Calculated properties

Crystal; Space group; Case; Theory; Remark; Result
LiIn(IO3)4; P-1; -; r2SCAN+rVV10; -; "density 5.13 g/cm³; energy above competing phases -2 meV/atom; cohesive energy 3.23 eV/atom"
LiSi2N3; Cmc2_1; -; r2SCAN+rVV10; -; net moment 0.00 μB per atom
Zr4BN3(01-18) surface; R-3m; -; r2SCAN+rVV10; -; work function 3.00 eV
LaSnH; Cmcm; -; RPA on RPBE's orbitals, for r2SCAN's lowest face; -; surface energy by the RPA 0.96 J/m²
Pb15MgTe16(100) surface; Im-3m; -; r2SCAN; may be polar; surface energy 0.28 J/m²
Hf3O3N2; Cmcm; -; r2SCAN; -; "depth of the self-trapped hole's level 0.73 eV; hole self-trapping energy 0.16 eV"
NiIrSi(111) surface; F-43m; -; the study of adsorption in HSE06 (starting from r2SCAN's structures); -; "adsorption energy of H by HSE06 -0.56 eV; adsorption energy of CO by HSE06 -1.775 eV; adsorption energy of H less that of CO by HSE06 1.22 eV"
Ba5P2O2; Ima2; (101) surface; r2SCAN; -; surface energy 0.57 J/m²
Ti4N5; C2/m; -; r2SCAN; -; volume 10.3 Å³ per atom
Gd3AlO6; Cmc2_1; -; r2SCAN+U ΔSCF, scaled to measurement; -; estimated energy of Ce³⁺'s lowest 4f-5d absorption 2.97 eV
PaZrCo; Fddd; (011) surface, no spin; r2SCAN; -; work function 3.17 eV
K4BaTa6Si4O26; Amm2; N-on-O substitution; r2SCAN, against HSE06's band edges; -; "defect's donor level, below the conduction-band bottom 3.56 eV; defect's acceptor level, above the valence-band top 2.11 eV; defect's deepest level, from the nearer band edge 2.11 eV"
ThFeCo4(10-10) surface; P-6m2; -; RPBE; -; adsorption energy of N by RPBE -1.75 eV
Rh2Pt5(112) surface; C2/m; -; r2SCAN; -; work function 5.50 eV
Cs2Te4O9; I-42d; -; an optimally tuned hybrid with spin-orbit coupling; -; theoretical band gap 4.49 eV
La12In20O47Se; P1; -; HSE06; -; net moment 0.00 μB per atom
Hf4C3N; R-3m; -; r2SCAN+rVV10; -; "shear modulus 205 GPa; Young's modulus 485 GPa"
τ-Zr2Ni21B6(110) surface; -; non-spin-polarized; r2SCAN; -; surface energy 2.61 J/m²
Al2SiS; I-42d; -; r2SCAN; -; bulk modulus 72 GPa
Pd8ReSe15; P1; -; r2SCAN+rVV10; -; volume 20.1 Å³ per atom
rock-salt ZrN(100) surface; Fm-3m; sites: 2; RPA, on RPBE's structures; -; adsorption energy of CO in the RPA -0.58 eV
CuNbO3F; P-1; -; r2SCAN; -; "density 5.35 g/cm³; energy above competing phases 58 meV/atom; cohesive energy 5.55 eV/atom"
UFeGa(20-21) surface; P-62m; -; r2SCAN; -; surface energy 1.40 J/m²
Nb2Te; P21/m; -; r2SCAN+D4; -; bulk modulus 85 GPa